First-principles data

cubic nickel disilicide (NiSi2) (Fm-3m), He_i center, energetically preferred site, He with 8 Si and 6 Ni neighbors; r²SCAN; minimum He-Si distance: 2.37 Å; minimum He-Ni distance: 2.71 Å; separation of the helium atom from the closest ideal He-neighboring silicon lattice site: 2.33 Å
tetragonal tungsten silicide (WSi2) (I4/mmm), diffusion of interstitial helium, highest TS for 2D diffusion in the (001) plane, He coordination: 2 Si; r²SCAN; minimum He-Si distance: 1.62 Å; separation of the helium atom from the closest ideal He-neighboring silicon lattice site: 1.18 Å; jump length of He: 1.20 Å